Computed values

We ran r²SCAN on an O atom (bonded to 2 Ga and 1 Zn; 3.30 Å from the defect) at an O vacancy (charge 0; the missing O was bonded to 1 In, 2 Ga and 1 Zn; nearest metals Ga at 1.7 Å, Zn at 1.8 Å, In at 2.4 Å, Ga at 2.5 Å and Ga at 3.4 Å) in amorphous InGaZnO4 of low density (5.53 g/cm³) (remark: not checked against measurements; a learned potential made the glass; with the core hole its sign may differ) and found that its ΔE_B(O 1s, initial state) with respect to the pristine-film O average is 0.14 eV and its defect-induced initial-state shift in the O 1s binding energy of the same atom is 0.05 eV.